| Crystal | Case | Functional | Remark | Electronic reaction energy ΔEr [eV] | ΔG at 200 °C with each gas at 1 bar [eV] | ΔG at 300 °C with each gas at 1 bar [eV] | ΔG at 400 °C with each gas at 1 bar [eV] |
|---|---|---|---|---|---|---|---|
| reaction Ni(iPr-dad)2(g) + 2 H2(g) → Ni(s) + 4 C2H4(g) + 4 HCN(g) + 4 CH4(g) | iPr-dad: 1,4-diisopropyl-1,4-diazabutadiene | RPBE//rev-vdW-DF2 | this method missed its lab check, putting depositions too far uphill | 3.01 | -4.84 | -6.34 | -7.82 |
| reaction Mo(N(CH3)2)4(g) → Mo(s) + 8/3 CH3NCH2(g) + 2/3 N2(g) + 8/3 CH4(g) | - | rev-vdW-DF2 | this method missed its lab check, putting depositions too far uphill | 0.21 | -3.73 | -4.47 | -5.20 |
| reaction Ir(cod)Cp(g) + 67/2 N2O(g) → Ir(s) + 12 CO2(g) + CO(g) + 67/2 N2(g) + 17/2 H2O(g) | cod: 1,5-cyclooctadiene | r²SCAN+rVV10//rev-vdW-DF2 | this method missed its lab check, putting depositions too far uphill | -82.15 | -98.73 | -101.86 | -105.05 |
| gas–solid reaction Rh(CH2CHCH2)(CO)2(g) + 7/2 O3(g) → Rh(s) + 5 CO2(g) + 5/2 H2O(g), written per Rh(CH2CHCH2)(CO)2 molecule | - | RPBE//rev-vdW-DF2 | this method missed its lab check, putting depositions too far uphill | -27.59 | -29.05 | -29.40 | -29.74 |
| reaction Cu(hfac)(cod)(g) + 1/2 H2(g) → Cu(s) + Hhfac(g) + cod(g) | Hhfac: hexafluoroacetylacetone (enol), cod: 1,5-cyclooctadiene, hfac: hexafluoroacetylacetonate | r²SCAN+rVV10//rev-vdW-DF2 | this method missed its lab check, putting depositions too far uphill | 0.04 | -0.43 | -0.54 | -0.64 |
| W(CH3)6/N2H4 process for W, W(CH3)6(g) + 3 N2H4(g) → W(s) + 6 HCN(g) + 12 H2(g) | - | RPBE//rev-vdW-DF2 | this method missed its lab check, putting depositions too far uphill | 5.36 | -6.02 | -7.83 | -9.67 |
| reaction Co(iPr-amd)2(g) + Si2H6(g) → CoSi2(s) + 4 CH3CCH(g) + 2 CH3CN(g) + 9 H2(g) + N2(g) | iPr-amd: N,N'-diisopropylacetamidinate | RPBE//rev-vdW-DF2 | this method missed its lab check, putting depositions too far uphill | 8.64 | -2.95 | -4.95 | -6.95 |
| the reaction TaBr5(g) + 5/3 (CH3)3CNH2(g) → TaN(s) + 5/3 CH3C(CH2)CH3(g) + 1/3 N2(g) + 5 HBr(g) | - | r²SCAN+rVV10//rev-vdW-DF2 | this method missed its lab check, putting depositions too far uphill | 4.24 | 0.66 | 0.07 | -0.53 |
| reaction TiCpCl3(g) + 4/3 NH3(g) → TiN(s) + CpH(g) + 1/6 N2(g) + 3 HCl(g) | - | RPBE//rev-vdW-DF2 | this method missed its lab check, putting depositions too far uphill | 2.44 | 1.00 | 0.77 | 0.55 |
| reaction 7/2 [Al(N(CH3)2)3]2(g) + ZrBr4(g) → ZrAl3(s) + 4 Al(N(CH3)2)2Br(g) + 13 CH3NCH2(g) + 13/2 H2(g) | - | rev-vdW-DF2 | this method missed its lab check, putting depositions too far uphill | 24.55 | 7.38 | 4.33 | 1.26 |
| the reaction 5 TiI4(g) + 32 SiHCl3(g) → Ti5Si3(s) + 9 SiCl4(g) + 20 SiCl3I(g) + 16 H2(g) | - | optB88-vdW//rev-vdW-DF2 | this method missed its lab check, putting depositions too far uphill | 6.15 | 3.02 | 2.49 | 1.95 |
| the reaction Ti(N(CH3)2)4(g) + 6 Al(CH3)2Cl(g) + 5/2 H2(g) → Al3Ti(s) + 3 Al(CH3)Cl2(g) + 4 CH3NCH2(g) + 9 CH4(g) | - | RPBE//rev-vdW-DF2 | this method missed its lab check, putting depositions too far uphill | -1.78 | -4.92 | -5.58 | -6.23 |
| reaction Ni(tmeda)Cl2(g) + 11 AlH(CH3)2(g) → NiAl3(s) + 6 Al(CH3)3(g) + 2 Al(CH3)2Cl(g) + tmeda(g) + 11/2 H2(g) | tmeda: tetramethylethylenediamine | RPBE//rev-vdW-DF2 | this method missed its lab check, putting depositions too far uphill | -8.11 | -8.63 | -8.77 | -8.90 |
| the reaction 5 Mo(C6H6)2(g) + 3/2 Si2H6(g) → Mo5Si3(s) + 10 C6H6(g) + 9/2 H2(g) | - | r²SCAN+rVV10//rev-vdW-DF2 | this method missed its lab check, putting depositions too far uphill | -11.30 | -16.61 | -17.69 | -18.76 |
| reaction RuCl4(g) + 2 [Al(CH3)2Cl]2(g) → Ru(s) + 4 Al(CH3)Cl2(g) + 4 CH3(g) | - | optB88-vdW//rev-vdW-DF2 | this method missed its lab check, putting depositions too far uphill | 3.84 | -0.32 | -1.08 | -1.84 |
| reaction Mo((CH3)3CN)2(N(CH3)2)2(g) + NH3(g) → MoN(s) + 2 CH3C(CH2)CH3(g) + 4 HCN(g) + 13/2 H2(g) | - | rev-vdW-DF2 | this method missed its lab check, putting depositions too far uphill | 8.61 | -0.13 | -1.59 | -3.05 |